formula	space group	system	theory	remark	result
wurtzite GaAs	P63mc	+2% biaxial strain in the (10-10) plane	GFN1-xTB (tight binding)	-	lowest zone-centre optic mode frequency (negative when imaginary) 49.68 cm^-1
Al1 Lu2 O6 Y1	I4/m, No. 87	constrained to the Lu2ScAlO6 lattice	revPBE	doubtful	reciprocal of the direction-averaged inverse hole effective mass 1.780 m_0
RhNiGa9	Pc	-	DFT-PBE	-	length of lattice vector a 6.416 Å; lattice constant b 6.423 Å; c-axis length 8.836 Å; angle β between the conventional lattice vectors a and c 92.90 degrees
C1 N3 Ti4	C2/m, No. 12	-	MS2	-	mean density of states in a window of roughly ±0.2 eV centred on E_F 0.365 states/eV per atom
Pb2MgBr6	P-3m1	-	DFT-PBEsol	-	electron effective mass m* 0.53 m_0
Rb2AgBiCl6 (rubidium silver bismuth chloride)	P4/mmm, No. 123	at a pressure of 4 GPa	LAK	-	theoretical E_g 0.00 eV
ordered CdS0.5Te0.5	P3m1, No. 156	-	SCAN	-	volume per atom 29.8 Å3/atom
Cs2Ga2Br3F3	R3m	-	WC	-	theoretical E_g 2.71 eV